Computed values

Calculations on Ac2CoMnO6 [Fm-3m, no. 225] with r²SCAN+U yield a net magnetization of 0.60 μ_B/atom. With r2SCAN, we obtain for CdZnPdF6 [P-31c, no. 163] a net magnetization of 0.00 μ_B/atom. With r2SCAN, we obtain for Ti4MnRu3 [P4/mmm] a net magnetization of 0.13 μ_B/atom. Calculations on Rb2NaUF8 [I-4m2, no. 119] with r²SCAN+U yield a net magnetization of 0.08 μ_B/atom. With r2SCAN, we obtain for Mn5Rh6Ga [Immm, no. 71] a net magnetization of 0.00 μ_B/atom. With r2SCAN, we obtain for BaCa2IrO5 [Immm, no. 71] a net magnetization of 0.00 μ_B/atom. Calculations on Ni3Pt12Al [P4/mmm] with r2SCAN yield a net magnetization of 0.00 μ_B/atom. With r2SCAN, we obtain for Hf4Fe3Al16 [P4/mmm, no. 123] a net magnetization of 0.00 μ_B/atom. Calculations on Nb2VMn3 [P6_3/mmc, no. 194] with r2SCAN yield a net magnetization of 0.00 μ_B/atom. Calculations on KAgTcBr6 [P-31c] with r²SCAN+rVV10 yield a net magnetization of 0.00 μ_B/atom. With r2SCAN, we obtain for Ti6PtGa5 [Immm, no. 71] a net magnetization of 0.00 μ_B/atom. With r2SCAN, we obtain for Am3NbO7 [P-1] a net magnetization of 1.64 μ_B/atom. With r²SCAN+U+rVV10, we obtain for KMn2InCl8 [C2/m, no. 12] a net magnetization of 0.00 μ_B/atom. Calculations on CdCoFeF6 [P42nm] with r²SCAN+U yield a net magnetization of 0.11 μ_B/atom. Calculations on Ag5In2O6 [P-31m, no. 162] with r2SCAN yield a net magnetization of 0.00 μ_B/atom. With r2SCAN, we obtain for CaFeOSe [Pnma, no. 62] a net magnetization of 0.00 μ_B/atom. With r2SCAN, we obtain for Ta2WCr [Fm-3m, no. 225] a net magnetization of 0.00 μ_B/atom. With r2SCAN, we obtain for Fr2KCrH6 [Fm-3m, no. 225] a net magnetization of 0.00 μ_B/atom. With r2SCAN, we obtain for Li2Cu3(SeO3)2(SeO4)2 [C2/c, no. 15] a net magnetization of 0.00 μ_B/atom. Calculations on Fe3NbV2(PO4)6 [R3, no. 146] with r²SCAN+U yield a net magnetization of 0.14 μ_B/atom. With r2SCAN, we obtain for BaSrCuO4 [I4mm, no. 107] a net magnetization of 0.00 μ_B/atom. Calculations on Sc2MnPd5 [Pbam] with r2SCAN yield a net magnetization of 0.58 μ_B/atom. With r²SCAN+U, we obtain for LaCuFeO4(O2) [P1] a net magnetization of 0.00 μ_B/atom. Calculations on Ti6Ga2N [I4/mmm, no. 139] with r2SCAN yield a net magnetization of 0.00 μ_B/atom. Calculations on MnPd14Cu [P4/mmm, no. 123] with r2SCAN yield a net magnetization of 0.52 μ_B/atom. Calculations on Ba2Ag2F7 [C2/m] with r2SCAN yield a net magnetization of 0.09 μ_B/atom. With r2SCAN, we obtain for ScZrAl2 [Pmmm, no. 47] a net magnetization of 0.00 μ_B/atom. Calculations on MnFe2 [Cmcm, no. 63] with r2SCAN yield a net magnetization of 3.12 μ_B/atom. Calculations on PdSc7Br12 [R-3, no. 148] with r²SCAN+rVV10 yield a net magnetization of 0.05 μ_B/atom. Calculations on Co3Pd [P6_3/mmc, no. 194] with r2SCAN yield a net magnetization of 1.50 μ_B/atom. With r²SCAN+U, we obtain for BaFeF5 [C2/c, no. 15] a net magnetization of 0.00 μ_B/atom. Calculations on LiTl3Co2Cl8 [P-3m1, no. 164] with r²SCAN+U+rVV10 yield a net magnetization of 0.00 μ_B/atom.